Simulation summary

At the HSE12 level, zinc on the manganese site (Zn_Mn) (6-fold site) in FeMn₂S₄ (#8) (1 in 8) shows a net spin moment of the cell of 1.18 μB and a largest spin moment on one atom of 4.157 μB.
According to r2SCAN meta-GGA, phosphorus on the oxygen site (P_O) (site 2 of 3) in O₈Sn₃Sr₂ (#12) (1 in 16) has a net spin moment of the cell of 1 μB and a largest spin moment on one atom of 0.546 μB.